crystal  system  theory  remark  ΔE$_{bulk}$ of the parent crystal at the same strain vs. the strain-free m-phase (P21/c) [meV per cation]
free-standing (100) slab of tetragonal (P42/nmc) ZrO$_2$ with 8 cation layers  indexed on a 3.6 × 3.6 × 5.2 Å cell, at +1.5% biaxial strain, bare  r2SCAN+rVV10  not checked against measurements  74.3